Simulation summary

Formula	Space group	System	Method	Remark	Result	experimental value
AgInSnTe₄	I4̄, tetragonal	-	TASK	-	directional harmonic mean hole mass ⟨1/mh*⟩⁻¹ 0.277 m_e	-
SbO2At	Cmcm	-	rVV10	without LO-TO splitting	maximum zone-center phonon frequency (no LO-TO splitting) 605 1/cm	-
Ta6CN5	P-6m2	-	SOGGA	-	heat of formation -1.20 eV atom⁻¹	-
AuB₃	P6̄m2, hexagonal	-	DFT (LDA)	-	average volume per atom 9.1 Å³ per atom	-
CsOsF6	R-3m	-	PBEsol+SOC	doubtful	average electron effective mass 9.01 m_e	-
chalcopyrite MgSiN2	I-42d	-	DFT-r2SCAN	-	heat of formation -1.39 eV atom⁻¹	-
TaZn₂Sb	I4̄m2, tetragonal	-	MACE-MPA-0 (machine-learned potential)	-	min. optical phonon freq. at Γ (imag. as negative) 89.08 1/cm	-
Ta₂W₃Nb₂	R3̄m, rhombohedral	-	DFT-r2SCAN	-	electronic density of states near the Fermi level (within about 0.2 eV) 0.847 states/eV per atom	-
CaLaIrNi	Amm2	-	DFT (LDA)	-	heat of formation -0.40 eV atom⁻¹	-
ordered W₀.₇₅Mo₀.₂₅S₁.₂₅Se₀.₇₅	P3m1, trigonal	-	GFN1-xTB (tight binding)	doubtful: it relaxed to a cell whose proportions differ from the given one's by over 8%; without LO-TO splitting	maximum zone-center phonon frequency (no LO-TO splitting) 423 1/cm	-
ordered Sn₂Se₁.₅S₁.₅	P2/m, monoclinic	-	r2SCAN+D3(BJ)	-	heat of formation -0.47 eV atom⁻¹	-
Ni3Cu2Ga	P2/m	-	PBEsol+DMFT	-	max. long-lived d moment (PM state) 0.103 μB; highest instantaneous on-site magnetic moment of the d electrons 0.982 μB; quasiparticle mass enhancement factor m*/mb 1.449	-
ordered Cs₁.₅Rb₀.₅NaSb	P3m1, trigonal	-	DFT-PBEsol	-	B0 12 GPa	-
Ag2CdGeS2Se2	Fmm2	on the lattice of Ag2CdSiS2Se2	DFT-HSE06	-	average distance from each atom to its closest neighbor 2.373 Å; average distance from the Ge site to its 4 nearest neighbors 2.289 Å	-
β-MoB	Cmcm, orthorhombic	ε_biax = +0.5% in the (010) plane	DFT-HSE06	-	theoretical E_gap 0.00 eV	unstrained MoB (β, Cmcm): band gap 0 eV (metallic, no gap)
Ir3Ga	I4/mcm	-	DFT-PBEsol	-	electronic density of states near the Fermi level (within about 0.2 eV) 0.866 states/eV per atom; G_VRH 105.8 GPa; VRH Young's modulus 284.8 GPa; stiffness matrix element C11 466.8 GPa; stiffness matrix element C12 223.5 GPa; stiffness matrix element C13 237.7 GPa	-